Simulation summary

MoN [P-62m] | HISS | calculated Eg 0.00 eV; vs experiment: MoN (hexagonal, ordered, P63mc): band gap = 0 eV (a metal, no gap)
Hf2Y2O7 [C2/m] | HSE06 hybrid DFT | ρ_calc 6.075 g/cc | mean nearest-neighbor separation 2.006 angstrom | cell length a 6.830 angstrom | unit-cell parameter b 9.511 angstrom | lattice parameter c 5.529 angstrom | β (conventional cell) 100.1 degrees
YLi2NaAs2 [P-3m1] | HSE06 hybrid DFT | calculated Eg 0.90 eV
BaSiP2O8 [C2/m], 1.5 GPa | r2SCAN meta-GGA | atomic volume 12.3 Å^3/atom
Cd5Be3S8 [R3m] | HSE06 hybrid DFT | calculated Eg 2.64 eV
SnIn2Te3S2 [P1] | r2SCAN meta-GGA | bulk elastic modulus 14 GPa
Al3CuP2Se2 [P-4m2] | LAK (remark: doubtful) | harmonic average of the effective mass of holes over crystal directions 0.794 m₀
ZrAgKF6 [P312] | r2SCAN meta-GGA | atomic volume 18.4 Å^3/atom
KCs3H4O4 [P1] | optB86b-vdW (remark: doubtful: it includes the strain energy of another functional's geometry) | formation energy -1.42 eV/atom
Zn5S2SeTe2 [I-4m2] | AM05+U | calculated smallest direct gap 1.283 eV
TiZn6O8 [Fm-3m], +1.5% uniaxial deformation along [111], cell otherwise fixed | DFT (PBEsol) (remark: without LO-TO splitting) | highest phonon wavenumber at q = 0 (without LO–TO splitting) 607 cm⁻¹
TaIr2In [I4/mmm] | r2SCAN meta-GGA | density of states within about 0.2 eV of the Fermi energy 0.248 states/eV per atom | average Fermi velocity 3.687 10⁵ m/s | ωp ∥ c 4.318 eV | ρλ along the c-axis 18.30 10⁻¹⁶ Ω m²